DFT results

## Tl2SeI4 (I4/mmm), (101) surface, 17.6 Å film
TASK results
valence band maximum below the vacuum level: 5.52 eV

## B4Nb2Sc (#71), (0 1 0) surface, 8.4 Å film
PET-OMAD-S (machine-learned potential) results
surface energy γ: 3.57 J/m2